dried amorphous SiO2, with strained, exposed Si and 1.4 free OH per nm², C atom (in C5H13AlO; bonded to 3 H and C; one of 2 alike) of reacted AlMe2(OiPr) (inserted into a surface Si-O bond), coverage 0.69 per nm²; HSE06 ΔSCF on r²SCAN+rVV10 geometries (remark: not checked against measurements; one small patch, and a learned potential made the glass; the surface is metastable, as it has a lower form; other products may be lower); core-level C 1s binding-energy shift (relative to C bonded to 3 H and C in gaseous AlMe2(OiPr)) 0.91 eV
Cl-covered Si(100)-p(2×1) with all dimers doubly occupied (one Cl per dimer Si), C atom (bonded to 2 H and 2 C; one of 2 alike) of intact adsorbed BuNH2, adsorption density 0.85 nm⁻²; HSE06 ΔSCF on r²SCAN+rVV10 geometries (remark: not checked against measurements); core-level C 1s binding-energy shift (relative to C bonded to 2 H and 2 C in gaseous BuNH2, 1.52 and 1.52 Å from its heavy neighbours) 0.26 eV
O-precovered Ru(0001) (0.25 ML, hcp sites, 2×2), C atom (bonded to 3 H and Si; C-Si 1.89 Å) of intact adsorbed SiMe3(NEt2), adsorption density 0.99 nm⁻²; PBEsol ΔSCF on r²SCAN+rVV10 geometries (remark: not checked against measurements); core-level C 1s binding-energy shift (relative to C bonded to 3 H and Si in gaseous SiMe3(NEt2), after adding the adsorbate-free surface's work function) -0.81 eV
bare m-HfO2(-111) surface, C atom (in C4H12NSi; bonded to 3 H and C; one of 3 alike) of reacted SiH2(NHtBu)2 (split into C4H12NSi (on Hf and O) and C4H10N (on Hf)), adsorption density 0.76 nm⁻²; PBEsol ΔSCF on r²SCAN+rVV10 geometries (remark: not checked against measurements; other products may be lower); core-level C 1s binding-energy shift (relative to C bonded to 3 H and C in gaseous SiH2(NHtBu)2) 0.23 eV
clean (0001) face of Al2O3 in the alpha phase, C atom (in CH3; bonded to 3 H, and to Al of the surface) of reacted SiMe3(OH) (split into C2H7OSi (on Al and O) and CH3 (on Al)), adsorption density 0.73 nm⁻²; HSE06 ΔSCF on r²SCAN+rVV10 geometries (remark: not checked against measurements; other products may be lower); core-level C 1s binding-energy shift (relative to C bonded to 3 H and Si in gaseous SiMe3(OH)) -1.75 eV